Simulation summary

We ran r2SCAN on a Sn_{Si}⁰ center (site 7 of 7) in ordered Sn0.5Si3.5GeC3 (space group Pm, No. 6) (32 atoms per supercell) and found that its mean density of states in a window of roughly ±0.4 eV centred on EF is 0.094 states/eV per atom.

We ran LDA on the NiAs-type molybdenum mononitride (10-10) surface (7.5 Å thin film) and found that its mean density of states in a window of roughly ±0.4 eV centred on EF is 0.832 states/eV per atom.